Computed values

formula  space group  system  method  remark  formation energy [eV]
CrNiGe  Cmcm, #63  neutral vacancy on the Ge sublattice, 24-atom simulation cell, with respect to the elemental phases  r2SCAN meta-GGA  -  1.8
LaRuIn₅  P4/mmm, #123  neutral antisite La on the In sublattice (11-fold site), 28-atom simulation cell, with respect to the elemental phases  r2SCAN meta-GGA  -  0.0
Cs2TlTiCl6  R-3  neutral Cl vacancy, 30-atom cell, from the pure elements  r2SCAN meta-GGA  doubtful  3.1
Ti4V2C3N3  P4mm  neutral V vacancy (next to 5 C and 1 N), 48-atom cell, from the pure elements  HSE06 hybrid DFT  doubtful: it includes the strain energy of another functional's geometry  5.1
ordered In₀.₅Ga₀.₅As₀.₅Sb₀.₅  Pmn2₁, #31  neutral antisite Sb on the As sublattice, 32-atom simulation cell, with respect to the elemental phases  HSE06 hybrid DFT  doubtful: it includes the strain energy of another functional's geometry  0.3
Ti2Si3  P63/mmc  neutral Ti vacancy, 40-atom cell, Si-rich  HSE06 hybrid DFT  doubtful: it includes the strain energy of another functional's geometry  2.3
AuAg₁₄Zn  Amm2, #38  neutral antisite Au on the Ag sublattice (site 6 of 7), 32-atom simulation cell, with respect to the elemental phases  r2SCAN meta-GGA  -  -0.2
Y₂ScGaN  P4/mmm, #123  neutral antisite Ga on the N sublattice, 30-atom simulation cell, with respect to the elemental phases  r2SCAN meta-GGA  -  7.1
Pb7S5Se2  I4/mmm  neutral S vacancy (site 3 of 3), 28-atom cell, from the pure elements  PET-MAD-S 1.6 (machine-learned potential)  -  2.6
SnGeSe4  P-42c  neutral Se vacancy, 24-atom cell, from the pure elements  HSE06 hybrid DFT  -  1.6
ordered Ga₀.₇₅Al₀.₂₅P₀.₇₅Sb₀.₂₅  Pmm2, #25  neutral antisite P on the Sb sublattice, 32-atom simulation cell, with respect to the elemental phases  DFT (PBEsol)  -  -0.8
Ca₃Pd₂Ga₃Ge  P31m, #157  neutral vacancy on the Ga sublattice, 27-atom simulation cell, with respect to the elemental phases  r2SCAN meta-GGA  -  1.0